DFT results

We ran r2SCANh on molybdenum tungsten oxide (MoW2O9) [Cmmm] (remark: doubtful: it includes the strain energy of another functional's geometry) and found that its WO3–MoO3 mixing energy (P6/mmm endmembers as reference) is 0.997 meV/atom.
When Mo2WO9 [Cmmm] is calculated with LDA+U (remark: doubtful: the cell and its end members may not have kept one structure), the WO3–MoO3 mixing energy (P6/mmm endmembers as reference) is 0.786 meV/atom.